Simulation summary

crystal & system & theory & remark & saddle-point energy relative to the neutral dangling bond and H$_{2}$ at infinite separation [eV] & total-energy change from separated reactants to separated products [eV] \\
\hline
Si dangling bond back-bonded to two C and one O near the SiO$_{2}$/3C-SiC(001) interface & 0.8 Å into the 3C-SiC from interface 1, total charge 0, reaction: Si• + H2 → Si-H + H & LC-ωPBE & one path at one site in one model; may include a change elsewhere in the stack; the same calculation in HSE06 missed its lab check & 1.58 & 0.99 \\